{"compound": "polar Pca2₁ ZrO2 with cation-site fractions of 12.5% In and 12.5% Nb", "system": "zero external stress, random alloy modelled by one Zr24In4Nb4O64 SQS", "method": "r2SCAN+rVV10", "mean Bader charge of In [e]": 2.03, "mean Bader charge of Zr [e]": 2.69, "mean Bader charge of Nb [e]": 2.88, "mean Bader charge of O [e]": -1.31}
{"compound": "HfO2 in the orthorhombic Pbcn structure with 12.5% In and 12.5% Ta substitution on the cation sublattice", "system": "zero external stress, random alloy modelled by one Hf24In4Ta4O64 SQS", "method": "r2SCAN+rVV10", "mean Bader charge of In [e]": 2.04, "mean Bader charge of Hf [e]": 2.74, "mean Bader charge of Ta [e]": 3.05, "mean Bader charge of O [e]": -1.34}